DFT results

Compound; Space group; Case; Functional; Remark; Static dielectric constant
Mg2ZnCdTe4; Pm; -; DFT-PBEsol; -; 9.5
CaHgO2; P6_3/mmc; -; r2SCAN+D3(BJ)-ATM; -; 7.2
Sc2AlF9; P-3m1; -2.4% equibiaxial strain in (0001), other strain components zero; DFT-r2SCAN; -; 8.0
copper(I) tetracyanoborate; P-43m; uniaxially strained by -3% along [001]; r2SCAN+D4; -; 3.3
CdMgZnSSe2; Cc; -; DFT-PBEsol; -; 9.1
AgCd2InS4; I-42m; -4.5% biaxial strain in the (001) plane; DFT-r2SCAN; doubtful; 9.3
LuAl2Ga2N5; R3m; -; DFT-PBEsol; -; 10.6
CdMg4S4Se; I-4m2; -; r2SCAN+D4; -; 6.8
Mg2CdZnO4; Cm; -0.5% equibiaxial strain in (001); DFT-PBEsol; -; 8.2
NH4At; Imm2; +1% equibiaxial strain in (001); N12; -; 11.4
magnesium nitride; P6_3/mmc; -; r2SCAN+D3(BJ); -; 12.8
Ag2CuTaTe4; P-42m; -; DFT-PBEsol; -; 8.8
Al4PAs2Sb; Pmm2; -; DFT-PBEsol; doubtful; 12.0
LaYO2H2; P-4m2; 2/2 superlattice; SG4; -; 17.0
RaSrSeTe; R3m; -; DFT-PBEsol; -; 12.7
NaAlSe2; C2; +2.4% uniaxial strain along [010]; DFT-r2SCAN; -; 4.5
Ba2Sc2O5; C2/m; -; DFT-r2SCAN; -; 15.6
BaSr2Zn3O6; C2; at p = 4.5 GPa; DFT-r2SCAN; -; 12.3
SrZn2O3; Immm; -; r2SCAN+D4; -; 20.7
KInO2; R-3m; in the unit cell of KLuO2; DFT-r2SCAN; -; 10.9
CsRbLiSb; P2_1/m; -; DFT-r2SCAN; -; 11.0
Ag2Al2SSe3; C2; +1.2% uniaxial strain along [100]; DFT-r2SCAN; -; 8.3
Cs2Ac2SeS3; Pm; uniaxially strained by -0.8% along [100]; DFT-r2SCAN; -; 11.3
Cs2Li4BiSb; Pmm2; -; DFT-PBEsol; doubtful; 12.1